r2SCAN meta-GGA run on MgPdIn4 (space group No. 63) finished: volume = 22.8 Å³ per atom
r2SCAN meta-GGA run on LiPd7 (space group Fm-3m) finished: volume = 14.6 Å³ per atom